{"formula": "Ni5GeS2", "sg": "#139", "case": "nanosheet, 1 layer thick", "xc": "HISS", "E_vac − E_F [eV]": 5.80}
{"formula": "In2S2Se", "case": "neutral sulfur vacancy in a sheet, 35 atoms per supercell, pure elements as reference", "xc": "r2SCAN+SOC", "remark": "doubtful: it includes the strain energy of another functional's geometry", "ΔE_f [eV]": 2.14}
{"formula": "(0 1 0) Ru2CuAl3 surface", "sg": "#65", "case": "film thickness 18.7 Å", "xc": "DFT-LDA", "N(E) within ~0.2 eV of E_F [states/eV per atom]": 0.361}
{"formula": "(1 1 0) MgAg2Zn surface", "sg": "#225", "case": "film thickness 9.0 Å", "xc": "DFT (PBEsol)", "specific surface energy [J/m²]": 1.01}
{"formula": "Pd3In", "sg": "#221", "xc": "mBEEF", "N(E) within ~0.4 eV of E_F [states/eV per atom]": 0.727}
{"formula": "(11-20) 1T-PdSe2 surface", "case": "film thickness 3.8 Å", "xc": "HISS", "remark": "doubtful: it includes the strain energy of another functional's geometry", "specific surface energy [J/m²]": 0.19}
{"formula": "ZrTa3C4", "sg": "#166", "case": "neutral tantalum vacancy (site 2 of 2), 32-atom supercell", "xc": "SCAN+rVV10", "N(E) within ~0.4 eV of E_F [states/eV per atom]": 0.238}
{"formula": "Ti6PdBi", "sg": "#200", "xc": "r2SCAN+SOC", "N(E) within ~0.4 eV of E_F [states/eV per atom]": 1.018}
{"formula": "Yb2Pd5Pt", "sg": "#139", "xc": "DFT (PBEsol)", "polycrystalline longitudinal elastic wave velocity v_l [km s⁻¹]": 4.047, "shear sound speed (polycrystalline) [km s⁻¹]": 2.016, "elastic Debye temperature θ_D [K]": 264.7}
{"formula": "In5As3PSb", "sg": "#1", "xc": "MACE-MPA-0 (machine-learned potential)", "cell volume per atom [Å³/atom]": 30.1}
{"formula": "Ti4CrCN4", "sg": "#12", "case": "neutral nitrogen vacancy (next to 1 Cr and 5 Ti), 30-atom supercell", "xc": "BEEF-vdW", "remark": "not the ground state", "N(E) within ~0.4 eV of E_F [states/eV per atom]": 0.433, "spin polarization ratio near the Fermi energy [%]": 0.12, "net spin magnetisation per cell [Bohr magnetons]": 4.881, "maximum local spin moment [Bohr magnetons]": 2.009}
{"formula": "BaPbCl4", "sg": "#123", "case": "neutral chlorine vacancy, 24 atoms per supercell, pure elements as reference", "xc": "r2SCAN meta-GGA", "ΔE_f [eV]": 3.87}
{"formula": "(11-20) SrCaCu2As2 surface", "sg": "#164", "case": "film thickness 6.3 Å", "xc": "SevenNet-0 (machine-learned potential)", "specific surface energy [J/m²]": 0.75}
{"formula": "(11-20) Ca2LaN2 surface", "sg": "#166", "case": "film thickness 5.5 Å", "xc": "r2SCAN+SOC", "E_vac − E_F [eV]": 2.26}
{"formula": "Ti4W", "sg": "P21/m", "case": "(010) surface, 4.6 Å film", "xc": "HSE06 hybrid DFT", "remark": "doubtful: it includes the strain energy of another functional's geometry", "specific surface energy [J/m²]": 2.22}
{"formula": "Tl2InN3O6", "sg": "#5", "xc": "MACE-MPA-0 (machine-learned potential)", "cell volume per atom [Å³/atom]": 17.9}
{"formula": "TiAuCu2", "sg": "Fm-3m", "xc": "DFT (PBEsol)", "cell volume per atom [Å³/atom]": 13.7}
{"formula": "Ba2TaN3", "sg": "#15", "case": "carbon substituting for nitrogen (site 1 of 4), 1 of 12 replaced", "xc": "DD-r2SCANH", "calculated energy separation between the highest filled and lowest empty states [eV]": 1.339, "net spin magnetisation per cell [Bohr magnetons]": 1, "maximum local spin moment [Bohr magnetons]": 0.291}
{"formula": "(1 0 0) Si4C3Ge surface", "sg": "#31", "case": "film thickness 8.0 Å", "xc": "r2SCAN+D3(BJ)", "ionization potential [eV]": 4.96}
{"formula": "KCrOsO6", "sg": "#149", "xc": "r2SCAN meta-GGA", "remark": "not the ground state", "a-axis length [Å]": 5.100, "c-axis length [Å]": 5.863, "density ρ [g cm⁻³]": 4.744, "avg. NN distance r_NN [Å]": 1.967, "shortest interatomic distance [Å]": 1.864}
{"formula": "(1 1 0) Pt4Ni4Ga surface", "sg": "#139", "case": "film thickness 11.1 Å", "xc": "GAM", "remark": "doubtful: it includes the strain energy of another functional's geometry", "specific surface energy [J/m²]": 1.67}
{"formula": "(1 0 0) Cd5STe4 surface", "sg": "#44", "case": "film thickness 4.5 Å", "xc": "MACE-MPA-0 (machine-learned potential)", "specific surface energy [J/m²]": 0.15}
{"formula": "KRuTeO6", "sg": "#149", "xc": "SevenNet-0 (machine-learned potential)", "remark": "not the ground state", "cell volume per atom [Å³/atom]": 16.1}
{"formula": "FeMoCo16", "sg": "C2/m", "xc": "EAM (force field)", "cell volume per atom [Å³/atom]": 11.4}